Computed values

an antiparallel bilayer of MgBr2 on ZrSe2 in AbC CbA stacking, sites lettered from the bottom, anions in capitals, strained to a common lattice by r2SCAN+rVV10 (remark: not checked against measurements) -> E − E(AbC AcB) 62.13 meV per unit cell, vertical distance between the nearest atomic planes of adjacent layers 3.820 Å, Δφ (electrostatic potential in vacuum, above minus below) 98.7 mV
stack of two oppositely oriented CaI2 monolayers in the AbC CbA arrangement, anion positions in capital letters, lowest atomic plane first by optB86b-vdW (remark: not checked against measurements; sensitive to the choice of valence shells) -> E − E(AbC AcB) 77.12 meV per unit cell, vertical distance between the nearest atomic planes of adjacent layers 4.143 Å
SnSSe (Se-Sn-S from the top) on SnSe2 halfway between AbC AcB and AbC BaC stacking, site letters run upward, cations lowercase and anions uppercase, layers constrained to equal in-plane lattice constants by optB86b-vdW (remark: not checked against measurements; sensitive to the choice of valence shells) -> E − E(AbC AcB) 20.25 meV per unit cell, vertical distance between the nearest atomic planes of adjacent layers 3.056 Å
ZrS2 monolayer capped by PtSSe (S-Pt-Se from the bottom), with the cap layer shifted 5/6 of the long in-plane cell diagonal from AbC CbA stacking, stacking written bottom to top (capitals = anions), both layers on one strained lattice, AbC AcB at 1/3 by r2SCAN+rVV10 (remark: not checked against measurements) -> E − E(AbC AcB) 53.65 meV per unit cell, vertical distance between the nearest atomic planes of adjacent layers 3.337 Å, Δφ (electrostatic potential in vacuum, above minus below) 771.9 mV
HfSe2 monolayer capped by SnSSe (Se-Sn-S from the bottom), with the cap layer shifted 5/6 of the long in-plane cell diagonal from AbC CbA stacking, stacking written bottom to top (capitals = anions), both layers on one strained lattice, AbC AcB at 1/3 by r2SCAN+rVV10 (remark: not checked against measurements) -> E − E(AbC AcB) 49.22 meV per unit cell, vertical distance between the nearest atomic planes of adjacent layers 3.531 Å, Δφ (electrostatic potential in vacuum, above minus below) -274.9 mV
a bilayer of BiTeI (Te-Bi-I from the bottom) midway between AbC AcB and AbC BaC stacking, sites lettered from the bottom, anions in capitals by r2SCAN+rVV10 (remark: not checked against measurements) -> E − E(AbC AcB) 18.58 meV per unit cell, vertical distance between the nearest atomic planes of adjacent layers 3.461 Å, Δφ (electrostatic potential in vacuum, above minus below) -791.0 mV
AbC BaC-stacked PtSSe on HfS2, with PtSSe ordered S-Pt-Se from the bottom, site letters run upward, cations lowercase and anions uppercase, layers constrained to equal in-plane lattice constants by rev-vdW-DF2 (remark: not checked against measurements; sensitive to the choice of valence shells) -> E − E(AbC AcB) 7.89 meV per unit cell, vertical distance between the nearest atomic planes of adjacent layers 2.936 Å
SnS2 monolayer capped by SnSSe (S-Sn-Se from the bottom), with the cap layer shifted 1/6 of the long in-plane cell diagonal from AbC CbA stacking, stacking written bottom to top (capitals = anions), both layers on one strained lattice, AbC AcB at 1/3 by r2SCAN+rVV10 (remark: not checked against measurements) -> E − E(AbC AcB) 49.70 meV per unit cell, vertical distance between the nearest atomic planes of adjacent layers 3.488 Å, Δφ (electrostatic potential in vacuum, above minus below) 302.2 mV
an antiparallel bilayer of CdI2-type ZnCl2 midway between AbC AcB and AbC BaC stacking, sites lettered from the bottom, anions in capitals by optB86b-vdW (remark: not checked against measurements) -> E − E(AbC AcB) 10.04 meV per unit cell, vertical distance between the nearest atomic planes of adjacent layers 3.158 Å
antiparallel MgCl2/HfS2 heterobilayer with AbC BaC stacking (MgCl2 on top), site letters run upward, cations lowercase and anions uppercase, layers constrained to equal in-plane lattice constants by optB86b-vdW (remark: not checked against measurements) -> E − E(AbC AcB) 7.01 meV per unit cell, vertical distance between the nearest atomic planes of adjacent layers 3.118 Å, Δφ (electrostatic potential in vacuum, above minus below) 74.2 mV, interlayer shear mode of rigid layers 15.7 cm^-1, interlayer breathing mode frequency in the rigid-layer approximation 38.1 cm^-1
AbC BaC-stacked HfSSe on ZrS2, with HfSSe ordered Se-Hf-S from the bottom, site letters run upward, cations lowercase and anions uppercase, layers constrained to equal in-plane lattice constants by r2SCAN+rVV10 (remark: not checked against measurements) -> E − E(AbC AcB) 4.08 meV per unit cell, vertical distance between the nearest atomic planes of adjacent layers 3.142 Å, Δφ (electrostatic potential in vacuum, above minus below) 15.5 mV, interlayer shear mode of rigid layers 14.2 cm^-1, interlayer breathing mode frequency in the rigid-layer approximation 33.3 cm^-1, 2D electron density lost by the bottom layer to the top layer 0.41 ×10¹² cm⁻²
antiparallel bilayer of CdI2-type ZnI2 in AbC CbA stacking, anion positions in capital letters, lowest atomic plane first by optB86b-vdW (remark: not checked against measurements; sensitive to the choice of valence shells) -> E − E(AbC AcB) 74.41 meV per unit cell, vertical distance between the nearest atomic planes of adjacent layers 4.153 Å
antiparallel bilayer of CdI2-type ZnBr2 on PtSe2 in AbC CbA stacking, site letters run upward, cations lowercase and anions uppercase, layers constrained to equal in-plane lattice constants by rev-vdW-DF2 (remark: not checked against measurements; sensitive to the choice of valence shells) -> E − E(AbC AcB) 59.43 meV per unit cell, vertical distance between the nearest atomic planes of adjacent layers 3.783 Å
an antiparallel bilayer of MgCl2 on PtSe2 in AbC CbA stacking, sites lettered from the bottom, anions in capitals, strained to a common lattice by DFT (LDA) (remark: not checked against measurements) -> E − E(AbC AcB) 43.17 meV per unit cell, vertical distance between the nearest atomic planes of adjacent layers 3.692 Å, Δφ (electrostatic potential in vacuum, above minus below) 99.3 mV